Computed values

AlCl₃ on clean Ta(110), coverage 0.81 per nm², reacted: split into Al (on Ta) and 3 × Cl (on Ta), 3 Al-Cl bonds opened by rev-vdW-DF2 (remark: the same calculation in r2SCAN+rVV10 missed its lab check; counts from the monomer, though the vapour can be largely dimers) => energy change on reactive adsorption of the gas-phase molecule (negative if exothermic) -4.40 eV
wurtzite GaN alloyed with B at 8.33% of the cation sites, (0001)-oriented film at 0% biaxial strain, single Ga₄₄B₄N₄₈ special quasirandom structure, monodomain by r²SCAN+rVV10 (remark: this method missed its lab check) => out-of-plane d33,f of a substrate-clamped film 1.43 pm/V
gas-phase reaction H2O2 → 2 OH by a collision-limit estimate on ωB97M-V//PBE0-D3(BJ) with Lindemann falloff (remark: not checked against measurements) => log10 of an upper bound on the rate constant in s⁻¹ at 300 °C, in 100 Pa of N₂ -8.1
gaseous CF3NO, name: trifluoronitrosomethane by PBE0-D3(BJ)//ωB97X-D3(BJ) (remark: not checked against measurements) => vertical electron affinity 0.99 eV, E(neutral) − E(anion) at the anion's equilibrium geometry 2.78 eV
amorphous InGaZnO4 (cooled at 270 K/ps), O atom (bonded to 2 In, 1 Ga and 1 Zn; to 2 In and 1 Ga without the defect; 4.00 Å from the defect) at interstitial H (charge +1; as a hydroxyl; nearest metals Zn at 2.6 Å, Zn at 2.6 Å, Zn at 2.7 Å, In at 2.9 Å and Ga at 3.1 Å) by DFT-r2SCAN (remark: not checked against measurements; a learned potential made the glass; without the cell's charged background, about 0.2 eV higher per unit of positive charge; with the core hole its sign may differ) => initial-state chemical shift of the O 1s binding energy from its mean in the defect-free film 0.55 eV, initial-state O 1s core-level binding energy shift relative to the same atom in the defect-free structure 0.45 eV
amorphous In-Ga-Zn oxide (In:Ga:Zn = 10:1:1), O atom (bonded to 3 In and 1 Ga at 1.87 to 2.49 Å), defect-free, quenched sample 4 by LAK on r²SCAN geometries (remark: such values missed their lab check; a learned potential made the glass) => ¹⁷O C_Q 2.80 MHz
α-quartz SiO2 [P3221], interstitial K, net spin 1 μB at charge 0 and 0 μB at charge -1, in a metastable form at charge 0 by DFT-r2SCAN (remark: one charge is never the lowest (negative U); such energies were too low in their lab check) => vertical emission energy for recombination of a conduction band electron with the defect in charge state 0 0.17 eV, vertical excitation energy from the defect level to the CBM, initial charge state -1 4.39 eV, E_em for hole capture at q = -1 (vertical, if radiative) 2.22 eV, vertical absorption energy for exciting a valence band electron to the defect at charge 0 6.44 eV
the gas-phase dissociative ionization e⁻ + Ta(NtBu)Cl → TaCl⁺ + NtBu + 2 e⁻ by r²SCAN-D4//ωB97X-D3(BJ) (remark: not checked against measurements) => reaction threshold energy from thermochemistry at 0 K 13.26 eV